formula & space group & system & theory & result \\
\hline
PtAu$_8$Ag$_6$ & R$\bar{3}$ & neutral antisite platinum on the gold sublattice (next to 5 Ag, 7 Au and 1 Pt), supercell of 30 atoms & r2SCAN+SOC & DOS near E$_F$ (about ±0.4 eV) 0.290 states/eV per atom \\
Ti$_4$N$_2$PSb & P$\bar{6}$m2 & neutral antisite titanium on the antimony sublattice, supercell of 32 atoms & HISS & DOS near E$_F$ (about ±0.4 eV) 0.383 states/eV per atom \\
SrLaGa2 & P-1 & - & SOGGA & DOS near E$_F$ (about ±0.4 eV) 0.896 states/eV per atom \\
Y2Cu3Si & Fmmm & neutral Cu vacancy (site 1 of 2), 36-atom cell & HSE06 & DOS near E$_F$ (about ±0.4 eV) 0.475 states/eV per atom \\
Nb$_2$W$_2$S$_5$Se$_3$ & P1 & - & r2SCAN-L & DOS near E$_F$ (about ±0.4 eV) 0.384 states/eV per atom \\
U$_2$Ni$_2$Sn & P4/mbm & cobalt dopant on a nickel site, Co doping level: 12.5% & PBEsol & DOS near E$_F$ (about ±0.4 eV) 1.890 states/eV per atom; spin polarization P close to the Fermi level 27.36 %; net spin magnetisation per cell 5.847 μB; maximum site-projected spin moment 0.631 μB \\
Cr$_3$Ge & Pm$\bar{3}$n & lead dopant on a germanium site, substituted fraction x = 1/8 & r²SCAN & DOS near E$_F$ (about ±0.4 eV) 0.754 states/eV per atom \\
Y3Ir2Ga9 & C2/m & - & HSE12 & DOS near E$_F$ (about ±0.4 eV) 0.183 states/eV per atom \\